formula; symmetry; theory; density of states N(E) averaged over approximately EF ± 0.2 eV [states/eV per atom]; G_VRH [GPa]; VRH Young's modulus [GPa]; elastic stiffness c11 [GPa]; elastic stiffness c12 [GPa]; elastic stiffness c44 [GPa]
TaMo2; Fd-3m, cubic; r2SCAN; 0.939; 58.33; 162.2; 299.4; 219.2; 75.01